Computed values

Compound  Space group  Case  Theory  Remark  Result
Ba2CoO6Ru  Fm-3m  -  MVS  doubtful  reflectivity at 589 nm 21.41 %; RI at 589 nm 2.198; imaginary refractive index (589 nm) 0.980; RI at 193 nm 1.367; imaginary refractive index (193 nm) 0.506
1T-platinum diselenide  P-3m1  -  r²SCAN  -  reflectivity at 589 nm 55.58 %; RI at 589 nm 3.966; imaginary refractive index (589 nm) 3.324; RI at 193 nm 1.743; imaginary refractive index (193 nm) 1.631
C6HfSi4V  Cm  -  r²SCAN  -  reflectivity at 589 nm 31.70 %; RI at 589 nm 3.546; imaginary refractive index (589 nm) 0.315; RI at 193 nm 2.141; imaginary refractive index (193 nm) 1.658
Bi3Cd4Na  P4/mmm  -  r²SCAN  -  reflectivity at 589 nm 48.20 %; RI at 589 nm 4.047; imaginary refractive index (589 nm) 2.404; RI at 193 nm 0.556; imaginary refractive index (193 nm) 1.814
δ′-dititanium nitride  I41/amd  -  GGA-PBEsol  -  reflectivity at 589 nm 54.82 %; RI at 589 nm 3.188; imaginary refractive index (589 nm) 3.269; RI at 193 nm 1.732; imaginary refractive index (193 nm) 1.917
ordered PbGe0.75Sn0.25  Cmm2  -  TASK  -  reflectivity at 589 nm 37.49 %; RI at 589 nm 3.149; imaginary refractive index (589 nm) 1.714; RI at 193 nm 0.867; imaginary refractive index (193 nm) 2.073
Ca4O8SnW  P4/mmm  lattice fixed to that of Sr4WSnO8  r²SCAN  -  reflectivity at 589 nm 8.501 %; RI at 589 nm 1.790; imaginary refractive index (589 nm) 0.203; RI at 193 nm 2.197; imaginary refractive index (193 nm) 0.902
ordered GaP0.75Sb0.25  I-42m  -  HSE06  doubtful: the k-mesh, or the interpolation on it, may be too coarse  reflectivity at 589 nm 30.02 %; RI at 589 nm 3.423; imaginary refractive index (589 nm) 0.052
AuNb  P4/mmm  -  LDA  -  reflectivity at 589 nm 60.12 %; RI at 589 nm 2.346; imaginary refractive index (589 nm) 3.512; RI at 193 nm 2.028; imaginary refractive index (193 nm) 2.631; minimum optical phonon frequency ω_min at the Γ point (imaginary modes negative) 143.7 cm-1
B2CaLaNi6Pt2  P6/mmm  -2% equibiaxial strain in (0001)  r²SCAN  -  reflectivity at 589 nm 54.33 %; RI at 589 nm 3.071; imaginary refractive index (589 nm) 3.213; RI at 193 nm 1.339; imaginary refractive index (193 nm) 1.840
CTaTi2  Cmmm  -  r²SCAN  -  reflectivity at 589 nm 51.55 %; RI at 589 nm 3.162; RI at 193 nm 1.625; imaginary refractive index (193 nm) 2.237
tungsten digermanide (WGe2)  Fddd  -  GGA-PBEsol  -  reflectivity at 589 nm 57.69 %; RI at 589 nm 4.664; RI at 193 nm 2.088; imaginary refractive index (193 nm) 3.721
Al4Co3Pt  P4/mmm  ε_[110] = +1.5%, uniaxial  MVS  -  reflectivity at 589 nm 48.66 %; RI at 589 nm 2.362; imaginary refractive index (589 nm) 2.665; RI at 193 nm 2.385; imaginary refractive index (193 nm) 2.123
HgO8SiZn5  Immm  -  GGA-PBEsol  -  reflectivity at 589 nm 18.38 %; RI at 589 nm 2.497; imaginary refractive index (589 nm) 0.086; RI at 193 nm 2.181; imaginary refractive index (193 nm) 0.905
CrAs  I41md  -  MS1  -  reflectivity at 589 nm 47.76 %; RI at 589 nm 3.517; imaginary refractive index (589 nm) 2.555; RI at 193 nm 1.199; imaginary refractive index (193 nm) 2.228
MgSe4Sn2Sr  Cmmm  +3% equibiaxial strain in (100), other strain components zero  GGA-PBEsol  -  reflectivity at 589 nm 50.97 %; RI at 589 nm 3.539; imaginary refractive index (589 nm) 2.876; RI at 193 nm 1.428; imaginary refractive index (193 nm) 1.912